Calculations on the reaction MoI4(g) + 1/2 Si2H6(g) → Mo(s) + SiI4(g) + 3/2 H2(g) with rev-vdW-DF2 (remark: this method missed its lab check, putting depositions too far uphill) yield an electronic energy of reaction of -1.78 eV, a Gibbs reaction energy at 200 °C, all gases at 1 bar each of -2.13 eV, a Gibbs reaction energy at 300 °C, all gases at 1 bar each of -2.20 eV and a Gibbs reaction energy at 400 °C, all gases at 1 bar each of -2.26 eV. With rev-vdW-DF2, we obtain for the reaction Ru(cymene)(chd)(g) + 16 HCOOH(g) → Ru(s) + 32 CO(g) + 27 H2(g) (chd: 1,3-cyclohexadiene, cymene: p-cymene) (remark: this method missed its lab check, putting depositions too far uphill) an electronic energy of reaction of 40.69 eV, a Gibbs reaction energy at 200 °C, all gases at 1 bar each of 5.71 eV, a Gibbs reaction energy at 300 °C, all gases at 1 bar each of -0.11 eV and a Gibbs reaction energy at 400 °C, all gases at 1 bar each of -5.97 eV.